First-principles data

| Compound | Symmetry | Method | Result |
|---|---|---|---|
| PdGaGeIrTe2 | P21/c | r²SCAN+rVV10 | mass per unit volume 9.44 g cm⁻³; energy relative to competing phases 38 meV atom⁻¹; atomization energy per atom 4.44 eV atom⁻¹ |
| monoclinic ordered Ge0.5Si0.5Se2 | P21 | r²SCAN+D4 | bulk modulus B 15 GPa |
| monoclinic Zr3O3N2 | C2 | r²SCAN | computed smallest direct band-gap energy Eg,dir 2.91 eV |
| triclinic Ag5MgBeAl5Te12(012) surface | P1 | r²SCAN | surface energy σ 0.4 J/m2 |